| compound | system | method | remark | Al 2p3/2 BE shift from the substrate signal [eV] | initial-state component of the Al 2p3/2 binding energy shift with respect to the substrate line [eV] |
|---|---|---|---|---|---|
| AlN(0001) with a 3:4 ratio of adsorbed F to top-layer Al | surface Al atom (bonded to 3 N, and to S of the adsorbate; 1.7 Å below the adsorbate-free surface's top heavy atom) beside intact adsorbed H2S, surface coverage 1.00 nm⁻² | r²SCAN ΔSCF on r²SCAN+rVV10 geometries | its lab check passed, but had no case like this; the slab has an unscreened polarization field; the slab's own field lowers the top's lines by roughly 0.55 eV against the substrate's; a bond of the surface opens | 0.14 | 0.08 |